Calculated properties

Q: What does hybrid DFT (HSE06) give for the tetragonal CuInSe₂ (110)/tetragonal CuGaTe₂ (110) interface (remark: this method missed its lab check)?
A: The conduction band lineup (CuInSe₂ measured from CuGaTe₂) is -0.96 eV.

Q: What does hybrid DFT (HSE06) give for the tetragonal CuInSe₂ (110)/chalcopyrite CuAlTe₂ (110) interface (remark: this method missed its lab check)?
A: The conduction band lineup (CuInSe₂ measured from CuAlTe₂) is -1.66 eV.